Computed values

| Compound | Theory | Remark | Energy barrier for the surface reaction from the adsorbed initial state [eV] |
|---|---|---|---|
| surface reaction CC(O)CO_ads → CCO_ads + CO_ads over Mo(111) | optB88-vdW//rev-vdW-DF2 | the same calculation in rev-vdW-DF2 missed its lab check | 0.63 |